Computed values

SevenNet-0 (machine-learned potential) predicts that LiLa2CuO2S2 (P-4m2) (-0.8% (100) biaxial strain) has an elastic strain energy of 0.976 meV/atom and an average in-plane stress (tensile positive) of -1.139 GPa.
BLYP gives NiAs-type CrS (in the NbS lattice) a density of states within about 0.2 eV of the Fermi energy of 0.666 states/eV per atom, a mean Fermi velocity ⟨vF⟩ of 3.201 10⁵ m/s, an electron spin polarization in an energy window around EF of 20.37 % and a largest local magnetic moment (spin contribution) of 3.529 μ_B. As measured, unstrained CrS (monoclinic, C2/c) has an ordered moment of 3.4 μB (for Cr, neutron diffraction).
vdW-DF-cx predicts that GaAl4P2As3 (Imm2) (remark: doubtful: it includes the strain energy of another functional's geometry) has a formation enthalpy of -0.47 eV atom⁻¹.
HSE gives ZnTe (P6422) a calculated bandgap energy of 1.34 eV. As measured, ZnTe (F-43m) has a band gap of 2.26 eV (bulk).
HSE gives AuGeSb (P3m1) (on the lattice of AuGeAs) a minimum optical phonon frequency ω_min at the Γ point (imaginary modes negative) of 133.8 cm⁻¹.
MEAM (force field) predicts that MnFe2 (Cmcm) (-1.2% biaxial strain in the (100) plane) (remark: without LO-TO splitting) has an ω_max(Γ) of 260 cm⁻¹.
GGA-PBEsol predicts that In2AlBi3 (Cm) (in the In2AlSb3 lattice) (remark: without LO-TO splitting) has an ω_max(Γ) of 234 cm⁻¹.
HISS gives HfSe3 (P2_1/m) (-1.5% biaxial strain in (001), no Poisson relaxation) a calculated bandgap energy of 0.98 eV. When unstrained HfSe3 (ZrSe3 type, P21/m) is measured, the optical gap is 1.02 eV (diffuse reflectance spectroscopy).
BLYP gives CaCu2SiS4 (I-42m) (remark: doubtful: it relaxed to a cell whose proportions differ from the given one's by over 8%) a cell volume per atom of 21.4 Å^3/atom.
PET-MAD-S 1.6 (machine-learned potential) predicts that Sr2Zn2BiSbF2 (P4mm) (remark: doubtful: the cell is unstable against strain in DFT) has a modulus of rigidity (Hill average) of 24.59 GPa, an aggregate Young's modulus Y (VRH) of 63.05 GPa, a C11 of 108.1 GPa, a C12 of 15.09 GPa, a C13 of 33.33 GPa and a C33 of 61.66 GPa.
GGA-PBEsol predicts that ordered InZr0.5Ti0.5 (P4mm) has a basal-plane ρλ of 11.13 10⁻¹⁶ Ω m² and a ρ0λ along c of 19.97 10⁻¹⁶ Ω m².
HSE12s predicts that ZrNi2P2 (I4/mmm) has a cell volume per atom of 12.7 Å^3/atom.
B3PW91 gives ScGaAl2N4 (Cmmm) (+2% biaxial strain in (100), no Poisson relaxation) a calculated bandgap energy of 3.80 eV.
HSE gives ScAgCuIn (F-43m) (-1% biaxial strain in the (001) plane) a calculated bandgap energy of 0.00 eV.
HSE predicts that Cs2MoO2S2 (C2/c) has a calculated bandgap energy of 3.20 eV.
HSE gives Mg2ScIn (P4/mmm) (remark: without LO-TO splitting) an ω_max(Γ) of 261 cm⁻¹.
HISS predicts that SrTiO3 (P2_1/m) has a calculated bandgap energy of 6.63 eV. Experimentally, SrTiO3 (perovskite) has a band gap of 3.2 eV (approximate value).
r²SCAN gives In2GaAl3Sb6 (P3m1) (remark: doubtful: the gap is so narrow that the bands may be inverted) a conduction-band effective mass of 0.06 m_e.
PET-MAD-S 1.6 (machine-learned potential) predicts that Zr2CoSi2 (C2/m) has a minimum optical phonon frequency ω_min at the Γ point (imaginary modes negative) of 120.1 cm⁻¹.
GGA-PBEsol predicts that half-Heusler CuMgSb (F-43m) (remark: doubtful) has a density of states within about 0.4 eV of the Fermi energy of 0.134 states/eV per atom.
GGA-PBEsol predicts that Y2AgAu (Fm-3m) has an incompressibility of 86 GPa.
PET-MAD-S 1.6 (machine-learned potential) gives AuSn2 (Pnnm) (remark: doubtful: it relaxed to a cell whose proportions differ from the given one's by over 8%) a formation enthalpy of -0.10 eV atom⁻¹. As measured, AuSn2 (ε, orthorhombic, Pbca) has a formation enthalpy of -42.5 kJ/mol.
r²SCAN gives BaSrSeTe (R3m) a cell volume per atom of 37.1 Å^3/atom.
MS1 predicts that MoW2Co (Ama2) has a density of states within about 0.4 eV of the Fermi energy of 0.809 states/eV per atom, an electron spin polarization in an energy window around EF of -17.38 %, a largest local magnetic moment (spin contribution) of 1.484 μ_B and a mixing enthalpy with respect to Pm-3n Mo3Co and Pm-3n W3Co of -5.961 meV/atom.
DD-r²SCANH predicts that Lu2YAlO6 (R-3) (in the La2YAlO6 lattice) has a calculated min. direct gap of 6.294 eV.
vdW-DF3-opt1 predicts that YZn4Ag (F-43m) has a cell volume per atom of 16.7 Å^3/atom.
GGA-PBEsol predicts that Ni6Ge2Si (P-62m) has a minimum optical phonon frequency ω_min at the Γ point (imaginary modes negative) of 117.5 cm⁻¹, a phonon-induced electrical resistivity parallel to the basal plane at 300 K of 20.08 μΩ cm, a c-axis resistivity due to electron-phonon scattering at 300 K of 13.60 μΩ cm, an electron-phonon interaction constant lambda of 0.239 and a mean free path le of conduction electrons at 300 K of 9.538 nm.
SCAN+rVV10 predicts that Tl2AsPF8 (C2) (remark: doubtful: it includes the strain energy of another functional's geometry) has a mixing enthalpy with respect to C2 TlAsF4 and C2 TlPF4 of 4.052 meV/atom.
HSE gives ZrSi2C3 (Imm2) (in the TiSi2C3 lattice) a minimum optical phonon frequency ω_min at the Γ point (imaginary modes negative) of 164.4 cm⁻¹.
PET-OMat-S+D3(BJ) (machine-learned potential) predicts that La4Pt4I3Br (Cm) has a cell volume per atom of 31.2 Å^3/atom.
PET-OMat-S (machine-learned potential) gives Y2TaNbSi2 (P-4m2) a cell volume per atom of 20.8 Å^3/atom.
MACE-MPA-0 (machine-learned potential) gives BiSbTi4O11 (Cm) a formation enthalpy of -2.69 eV atom⁻¹.